Calculated properties

HSE06 run on tetragonal SrMgHfPt2(100) [#119], film 8.7 angstroms in thickness (remark: doubtful: it includes the strain energy of another functional's geometry) finished: surface energy = 1.16 J/m²
HSE06 run on monoclinic Sn2Te5(100) [#12], film 17.5 angstroms in thickness finished: surface energy = 0.06 J/m²
PBEsol run on triclinic CsTiSeS2(100) [#2], film 21.5 angstroms in thickness finished: surface energy = 0.32 J/m²
PET-OMat-S (machine-learned potential) run on V4W3Mn [P4/mmm], (110) surface, 4.2 Å film finished: surface energy = 2.77 J/m²
r2SCAN+SOC run on Ga2STe2 [Imm2], (100) surface, 6.2 Å film (remark: doubtful: it includes the strain energy of another functional's geometry) finished: surface energy = 0.37 J/m²
MS-PBEl run on tetragonal Cu2ZnI4(101) [#121], film 21.3 angstroms in thickness (remark: doubtful: it includes the strain energy of another functional's geometry) finished: surface energy = 0.02 J/m²
PBEsol run on hexagonal ScS(10-10) [#194], film 12.3 angstroms in thickness finished: surface energy = 1.03 J/m²
AM05 run on Nb2SC MAX phase [P63/mmc], (11-20) surface, 4.9 Å film (remark: doubtful: it includes the strain energy of another functional's geometry) finished: surface energy = 2.07 J/m²
HSEsol run on TiCoSi4 [R-3m], (11-20) surface, 3.6 Å film (remark: doubtful: it includes the strain energy of another functional's geometry) finished: surface energy = 1.85 J/m²
r²SCAN run on rhombohedral Ag2Cu5(11-20) [#166], film 4.0 angstroms in thickness finished: surface energy = 1.39 J/m²
PBEsol run on monoclinic Na2Cu2ZrS4(010) [#12], film 7.4 angstroms in thickness finished: surface energy = 0.72 J/m²
optPBE-vdW run on V4AuAsN2 [P-6m2], (11-20) surface, 7.5 Å film (remark: doubtful: it includes the strain energy of another functional's geometry) finished: surface energy = 1.77 J/m²
HSE06 run on Ge6SiC [R3m], (11-20) surface, 5.7 Å film (remark: doubtful: it includes the strain energy of another functional's geometry) finished: surface energy = 0.79 J/m²
PET-OMAD-S (machine-learned potential) run on tetragonal Ta5W4Mo(110) [#123], film 9.1 angstroms in thickness finished: surface energy = 3.05 J/m²
PBEsol run on TaMo [I4/mmm], (110) surface, 14.4 Å film finished: surface energy = 3.59 J/m²
r2SCAN+SOC run on Ti2VMoC4 [R3m], (11-20) surface, 7.5 Å film (remark: doubtful: it includes the strain energy of another functional's geometry) finished: surface energy = 3.20 J/m²
r²SCAN run on hexagonal Hf4AuZnN2(11-20) [#187], film 4.8 angstroms in thickness finished: surface energy = 1.93 J/m²
HSE06 run on cubic Sc6Sn2O(111) [#225], film 15.3 angstroms in thickness (remark: doubtful: it includes the strain energy of another functional's geometry) finished: surface energy = 1.12 J/m²
HISS run on L12 CrPt3 [Pm-3m], (311) surface, 4.7 Å film (remark: doubtful: it includes the strain energy of another functional's geometry) finished: surface energy = 2.10 J/m²
r2SCAN+D3(BJ)-ATM run on Mg2RhAu [P4/mmm], (110) surface, 6.9 Å film finished: surface energy = 1.50 J/m²
PBEsol run on tetragonal NaAgIn2Te4(100) [#121], film 16.0 angstroms in thickness finished: surface energy = 0.51 J/m²
HSE03 run on tetragonal Nb5Cr4Fe(110) [#123], film 8.6 angstroms in thickness (remark: doubtful: it includes the strain energy of another functional's geometry) finished: surface energy = 1.95 J/m²
PET-OMat-S (machine-learned potential) run on tetragonal YbCuAs2(100) [#129], film 9.7 angstroms in thickness finished: surface energy = 1.11 J/m²
PET-OMat-S+D3(BJ) (machine-learned potential) run on trigonal In4NP3(11-20) [#156], film 10.0 angstroms in thickness finished: surface energy = 0.61 J/m²
r²SCAN run on orthorhombic Sc6IrAg5(010) [#65], film 7.1 angstroms in thickness finished: surface energy = 1.22 J/m²
HSE06 run on tetragonal RhNi3Al4(110) [#123], film 10.2 angstroms in thickness (remark: doubtful: it includes the strain energy of another functional's geometry) finished: surface energy = 1.83 J/m²
HSE06 run on orthorhombic VMo2(110) [#63], film 12.0 angstroms in thickness (remark: doubtful: it includes the strain energy of another functional's geometry) finished: surface energy = 3.65 J/m²
r²SCAN run on HfAgZn [I4mm], (110) surface, 10.8 Å film finished: surface energy = 1.46 J/m²
PBEsol run on orthorhombic CdHg2Se2Te(110) [#36], film 6.6 angstroms in thickness finished: surface energy = 0.21 J/m²
PBEsol run on MgCd2S3 [Cmc21], (100) surface, 18.4 Å film finished: surface energy = 0.42 J/m²
PBEsol run on trigonal Sn3SeTe2(11-20) [#164], film 8.7 angstroms in thickness finished: surface energy = 0.33 J/m²
r²SCAN run on AuIn4Sb [R-3m], (11-20) surface, 9.2 Å film finished: surface energy = 0.45 J/m²